(110) MgO surface, d_slab = 10.4 Å; r2SCAN+D4; electron affinity (EA): 2.16 eV; vs experiment: MgO (Fm-3m): electron affinity = 1 eV
SrTe, (001) film, ≈13 Å thick, Sr → Sn substitution at the outermost Sr sites; DFT-r2SCAN; electron affinity (EA): 4.00 eV